- layered hexagonal AlN co-doped with 16.7 cat% Li and 16.7 cat% Ta, held flat, no applied stress, one SQS realization with cell contents Al₃₂Li₈Ta₈N₄₈: LDA (remark: not checked against measurements) a-axis lattice constant 3.345 Å, c-axis length 4.206 Å
- O/Al(111) at a coverage of 1.2 atoms/nm², recoil ejection of Al from the surface, 0 K, 0.83 nm² cell, Al kicked outward along the normal, 9 Al-Al and 1 Al-O bonds to the surface, 0.76 Å below the topmost atom: r2SCAN+rVV10 on r2SCAN geometries (remark: the same calculation in r2SCAN missed its lab check on differences between elements' cohesive energies) energy cost of removing a neutral aluminum atom with all atomic positions fixed 5.11 eV
- Si2H6 adsorbed on a free monolayer of WS2, coverage 0.72 per nm², intact: r2SCAN+rVV10 (remark: some Bader basins are ill defined) net Bader charge of the adsorbate 0.00 e
- 2D TiOBr₂ (monolayer, NbOI₂ prototype), antipolar, alternating rows of cells oppositely polarized, at the polar structure's cell: r2SCAN (remark: not checked against measurements) E − E_polar 0.4 meV per 8-atom cell
- (Li, F)-codoped rock-salt MgO (2 Li replacing Mg, 2 F replacing O, 16 formula units), lowest arrangement found, stress-free, space group Fmmm, pseudocubic axes a ≤ b ≤ c: LDA (remark: the same calculation in r2SCAN+rVV10 missed its lab check) wavenumber of the soft transverse optical phonon polarised along a 293 cm⁻¹, soft-mode frequency (E ∥ b) 429 cm⁻¹, ω_soft (E ∥ c) 429 cm⁻¹, proportion of the ionic dielectric response along a arising from the soft phonon 0.20, ratio of the soft-mode dielectric strength to the ionic permittivity along b 0.24, soft-mode fraction of the ionic dielectric constant along c 0.24
- ferroelectric Pca2_1 Hf₀.₅Zr₀.₅O₂(001) film sandwiched between Mo-terminated MoN(0001) electrodes under short-circuit conditions, film thickness 8 cation planes, chemically ordered alloy, NiAs-structured MoN strained in-plane to match the film, atomically sharp interfaces, single-domain state, P measured from cubic fluorite: TASK on r2SCAN+rVV10 geometries (remark: the same calculation in r2SCAN+rVV10 missed its lab check; the electrode is strained by up to 8.1%; includes any change in the interface's bonding) electron barrier change ΔΦn upon polarization switching (away from the electrode minus toward it) -1.02 eV
- aqueous conversion of [Ag(C10H12N2O8)(H2O)]³⁻ (trigonal prismatic, singlet, ligand bound by 2 amine N and 3 carboxyl O) to [Ag(C10H12N2O8)]³⁻ (trigonal prismatic, singlet, ligand bound by 2 amine N and 4 carboxyl O), balanced by liquid water; ligand, in any protonation state: ethylenediaminetetraacetate: ωB97M-V/SMD//B3LYP-D4 with 12 explicit outer waters and a learned potential's vibrations (remark: not checked against measurements; unsure by about 10 kJ/mol) standard-state Gibbs free energy change (25 °C) 10.0 kJ mol⁻¹
- bare β-Mo₂N(001), ordered monolayer of the amine C8H19N (R-NH2 → RNH2*, R = octyl), 3.69 molecules/nm², 2 per cell: r2SCAN+rVV10 on rev-vdW-DF2 geometries (remark: not checked against measurements; r2SCAN+rVV10's magnetism here may be an artefact) φ (uncoated substrate) 3.80 eV